Within HSE, In2Te [Cmcm, no. 63] ((100) in-plane biaxial strain of -2%) is found to have a calculated band gap of 0.0 eV.
Within HSE, LiScSn2O6 [R3] is found to have a calculated band gap of 4.4 eV.